Calculated properties

1. SnCl2 in solid form, chain structure, space group Pnma, 4 formula units per primitive cell: PBE0-D4//rev-vdW-DF2 (remark: the same calculation in rev-vdW-DF2 missed its lab check on differences between like compounds; melting and decomposition are ignored; the crystal's vibrations may need more k-points) log10 of the vapor pressure in Pa (25 °C) -9.8, log10 of the vapor pressure in Pa (250 °C) 0.4, log10 of the vapor pressure in Pa (300 °C) 1.6, log10 of the vapor pressure in Pa (350 °C) 2.6, sublimation temperature at a vapor pressure of 1 Torr 600 K
2. solid Mo(C8H10)(CO)3 (C8H10 has SMILES Cc1cccc(C)c1), molecular crystal, space group P21/m, 2 formula units per primitive cell, hypothetical packing copied from the Cr analogue: r2SCAN+rVV10//rev-vdW-DF2 (remark: the same calculation in rev-vdW-DF2 missed its lab check on differences between like compounds; melting and decomposition are ignored) log10 of the vapor pressure in Pa (25 °C) -3.6, log10 of the vapor pressure in Pa (75 °C) -0.8, log10 of the vapor pressure in Pa (125 °C) 1.2, log10 of the vapor pressure in Pa (175 °C) 2.8, sublimation temperature at a vapor pressure of 1 Torr 424 K
3. Sn(C14H22N2) in solid form, molecular crystal, space group Cmcm, 2 formula units per primitive cell: r2SCAN+rVV10//rev-vdW-DF2 (remark: the same calculation in rev-vdW-DF2 missed its lab check on differences between like compounds; melting and decomposition are ignored) log10 of the vapor pressure in Pa (25 °C) -4.6, log10 of the vapor pressure in Pa (100 °C) -0.6, log10 of the vapor pressure in Pa (150 °C) 1.3, log10 of the vapor pressure in Pa (200 °C) 2.8, sublimation temperature at a vapor pressure of 1 Torr 450 K
4. solid C22H49N3Si3 (SMILES C[Si](C)(C)N(C(=NC1CCCCC1)N([Si](C)(C)C)[Si](C)(C)C)C1CCCCC1), P-1 molecular crystal with 2 formula units in the primitive unit cell: rev-vdW-DF2 (remark: this method missed its lab check on differences between like compounds; melting and decomposition are ignored; this functional's sublimation energies depend on the pseudopotentials) log10 of the vapor pressure in Pa (25 °C) -6.9, log10 of the vapor pressure in Pa (150 °C) 0.3, log10 of the vapor pressure in Pa (200 °C) 2.1, log10 of the vapor pressure in Pa (250 °C) 3.5, sublimation temperature at a vapor pressure of 1 Torr 475 K
5. Cr(C6H6)2 in solid form, molecular crystal, space group Pa-3, 4 formula units per primitive cell: rev-vdW-DF2 (remark: this method missed its lab check on differences between like compounds; melting and decomposition are ignored; this method overstates metal-organics' vapor pressures, on average over tenfold; this functional's sublimation energies depend on the pseudopotentials) log10 of the vapor pressure in Pa (25 °C) -1.8, log10 of the vapor pressure in Pa (75 °C) 0.4, log10 of the vapor pressure in Pa (125 °C) 2.1, log10 of the vapor pressure in Pa (175 °C) 3.4, sublimation temperature at a vapor pressure of 1 Torr 399 K
6. solid W(C5H5)(CO)3H, molecular crystal, space group P21/c, 4 formula units per primitive cell: r2SCAN+rVV10//rev-vdW-DF2 (remark: the same calculation in rev-vdW-DF2 missed its lab check on differences between like compounds; melting and decomposition are ignored) log10 of the vapor pressure in Pa (25 °C) -0.8, log10 of the vapor pressure in Pa (75 °C) 1.5, log10 of the vapor pressure in Pa (125 °C) 3.3, sublimation temperature at a vapor pressure of 1 Torr 364 K
7. solid Cu(C14H28N3OS)2 (C14H28N3OS has SMILES CC(C)N(C(=O)N=C([S-])N(C(C)C)C(C)C)C(C)C), P-1 molecular crystal with 1 formula unit in the primitive unit cell: r2SCAN+rVV10//rev-vdW-DF2 (remark: the same calculation in rev-vdW-DF2 missed its lab check on differences between like compounds; melting and decomposition are ignored; a very soft mode may overstate the entropy and pressure) log10 of the vapor pressure in Pa (25 °C) -15.0, log10 of the vapor pressure in Pa (200 °C) -1.2, log10 of the vapor pressure in Pa (250 °C) 1.1, log10 of the vapor pressure in Pa (300 °C) 2.9, sublimation temperature at a vapor pressure of 1 Torr 551 K
8. Re(CO)5Br in solid form, 4 formula units per primitive unit cell of the Pnma molecular crystal: rev-vdW-DF2 (remark: this method missed its lab check on differences between like compounds; melting and decomposition are ignored; this method overstates metal-organics' vapor pressures, on average over tenfold; this functional's sublimation energies depend on the pseudopotentials) log10 of the vapor pressure in Pa (0 °C) 0.0, log10 of the vapor pressure in Pa (25 °C) 1.3, log10 of the vapor pressure in Pa (50 °C) 2.5, log10 of the vapor pressure in Pa (100 °C) 4.2, sublimation temperature at a vapor pressure of 1 Torr 315 K
9. solid Sn(Me)3(OH), chain structure, space group P21, an ordered model of a disordered crystal: rev-vdW-DF2 (remark: this method missed its lab check on differences between like compounds; melting and decomposition are ignored; this method overstates metal-organics' vapor pressures, on average over tenfold; this functional's sublimation energies depend on the pseudopotentials) log10 of the vapor pressure in Pa (0 °C) -0.1, log10 of the vapor pressure in Pa (25 °C) 1.3, log10 of the vapor pressure in Pa (50 °C) 2.5, log10 of the vapor pressure in Pa (100 °C) 4.3, sublimation temperature at a vapor pressure of 1 Torr 315 K
10. Mo2(O2CCF3)4 in solid form, P-1 molecular crystal with 1 formula unit in the primitive unit cell: r2SCAN+rVV10//rev-vdW-DF2 (remark: the same calculation in rev-vdW-DF2 missed its lab check on differences between like compounds; melting and decomposition are ignored; a very soft mode may overstate the entropy and pressure) log10 of the vapor pressure in Pa (25 °C) -9.1, log10 of the vapor pressure in Pa (50 °C) -6.9, log10 of the vapor pressure in Pa (100 °C) -3.4, log10 of the vapor pressure in Pa (150 °C) -0.8, sublimation temperature at a vapor pressure of 1 Torr 498 K
11. Si2I6 in solid form, 4 formula units per primitive unit cell of the Pnma molecular crystal: rev-vdW-DF2 (remark: this method missed its lab check on differences between like compounds; melting and decomposition are ignored; this functional's sublimation energies depend on the pseudopotentials) log10 of the vapor pressure in Pa (25 °C) -5.3, log10 of the vapor pressure in Pa (150 °C) 0.7, log10 of the vapor pressure in Pa (200 °C) 2.2, log10 of the vapor pressure in Pa (250 °C) 3.4, sublimation temperature at a vapor pressure of 1 Torr 472 K
12. solid Zn(hfac)2, molecular crystal, space group C2/c, 4 formula units per primitive cell, an ordered model of a disordered crystal: r2SCAN+rVV10//rev-vdW-DF2 (remark: the same calculation in rev-vdW-DF2 missed its lab check on differences between like compounds; melting and decomposition are ignored; a very soft mode may overstate the entropy and pressure) log10 of the vapor pressure in Pa (25 °C) -4.8, log10 of the vapor pressure in Pa (75 °C) -1.5, log10 of the vapor pressure in Pa (125 °C) 1.0, sublimation temperature at a vapor pressure of 1 Torr 427 K
13. solid W(C3H5N)(MeCN)Cl4 (C3H5N has SMILES C=CC[N-2]), molecular crystal, space group P21, 2 formula units per primitive cell, an ordered model of a disordered crystal: r2SCAN+rVV10//rev-vdW-DF2 (remark: the same calculation in rev-vdW-DF2 missed its lab check on differences between like compounds; melting and decomposition are ignored; a free molecule has an imaginary mode) log10 of the vapor pressure in Pa (25 °C) -6.6, log10 of the vapor pressure in Pa (125 °C) -0.4, log10 of the vapor pressure in Pa (175 °C) 1.6, log10 of the vapor pressure in Pa (225 °C) 3.2, sublimation temperature at a vapor pressure of 1 Torr 464 K
14. solid Ni(C7H14NS2)2 (C7H14NS2 has SMILES CCCN(CCC)C(=S)[S-]), molecular solid with P-1 symmetry, 2-formula-unit primitive cell, idealized ordered version of a disordered crystal: rev-vdW-DF2 (remark: this method missed its lab check on differences between like compounds; melting and decomposition are ignored; this method overstates metal-organics' vapor pressures, on average over tenfold; a very soft mode may overstate the entropy and pressure; this functional's sublimation energies depend on the pseudopotentials) log10 of the vapor pressure in Pa (25 °C) -11.6, log10 of the vapor pressure in Pa (200 °C) 0.1, log10 of the vapor pressure in Pa (250 °C) 2.0, log10 of the vapor pressure in Pa (300 °C) 3.6, sublimation temperature at a vapor pressure of 1 Torr 526 K
15. solid Sn(C6H11S)4 (C6H11S has SMILES [S-]C1CCCCC1), P42/n molecular crystal with 2 formula units in the primitive unit cell: PBE0-D4//rev-vdW-DF2 (remark: the same calculation in rev-vdW-DF2 missed its lab check on differences between like compounds; melting and decomposition are ignored; this method overstates metal-organics' vapor pressures, on average over tenfold; a very soft mode may overstate the entropy and pressure) log10 of the vapor pressure in Pa (25 °C) -5.1, log10 of the vapor pressure in Pa (175 °C) 3.9, log10 of the vapor pressure in Pa (225 °C) 5.6, log10 of the vapor pressure in Pa (275 °C) 7.0, sublimation temperature at a vapor pressure of 1 Torr 408 K
16. solid Al2(OSiMe3)2Cl4, molecular crystal, space group P21/c, 2 formula units per primitive cell: rev-vdW-DF2 (remark: this method missed its lab check on differences between like compounds; melting and decomposition are ignored; this method overstates metal-organics' vapor pressures, on average over tenfold; this functional's sublimation energies depend on the pseudopotentials) log10 of the vapor pressure in Pa (25 °C) -1.6, log10 of the vapor pressure in Pa (50 °C) -0.2, log10 of the vapor pressure in Pa (100 °C) 2.2, log10 of the vapor pressure in Pa (150 °C) 3.9, sublimation temperature at a vapor pressure of 1 Torr 372 K